Calculated properties

Calculations on rhombohedral ZrMnO3 [R-3] with BLYP yield a largest on-site spin moment of 4.487 μ_B.

Calculations on AgGaSiSe4 [I-4] with r2SCAN+SOC yield an average electron effective mass of 0.22 mₑ.